First-principles data

According to r²SCAN+rVV10, a surface Ir atom (bonded to 9 Ir, and to N of the adsorbate; 1.2 Å below the adsorbate-free surface's top heavy atom) beside intact adsorbed benzotriazole on Ir(111), with a quarter layer of O in fcc hollows (2×2) (coverage 0.98 per nm²) has a shortest Ir–Ir bond length of 2.73 Å, a d_max(Ir–Ir) of 2.76 Å and an Ir–N(ads) bond length of 2.04 Å.